Computed values

Within ωB97M-V//ωB97X-D3(BJ), the gas-phase dissociation TiCl4(AsH3)⁻ → TiCl3(AsH3) + Cl⁻ (remark: not checked against measurements; far from the other functionals) is found to have a dissociation energy at 0 K of 2.61 eV.